With GGA-PBEsol, we obtain for 0.7 µm of Al3InP4, doped to 1e15 cm⁻³ a ΔEf relative to the binaries of 8.6 meV per atom. With HSE06+D3, we obtain for the thallium copper gallium oxide TlCuGa2O4 (space group C2, #5) a calculated VBM–CBM gap of 3.0 eV. With PBEsol, we obtain for Al2O3: the α-Al2O3(0001) surface with 1 C, 1 F, 1 O and 1 H added, structure 66f97c a ΔE vs. initial structure of -8.60 eV. With PBEsol, we obtain for Si: silicon with 1 Cu, 1 Si and 2 H added, in charge state +1, structure 11edbf a ΔE vs. initial structure of -0.02 eV. Calculations on a neutral oxygen vacancy in Al1 As1 O4 (space group Cmmm, #65) (O-rich) with r2SCAN meta-GGA yield an E_form of 4.1 eV. Calculations on the (10-11) surface of MgF2 (space group P-31m) with r2SCAN meta-GGA yield a specific surface energy of 0.7 J m⁻². With r2SCAN+rVV10, we obtain for the (110) facet of Ra-Ba-Pt compound RaBaPt (space group F-43m, #216) an electron work function of 2.4 eV. Calculations on the Yb-Pd-Bi compound YbPdBi (space group F-43m, #216) with r2SCAN+rVV10 (remark: the magnetic order is undecided) yield a maximum local moment m_max of 0.43 μ_B, a saturation magnetization of 0.07 T, an abs((N_↑ − N_↓)/(N_↑ + N_↓)) at EF of 81 % and a lowest energy among non-FM spin configurations, referenced to FM of 1 meV per magnetic atom.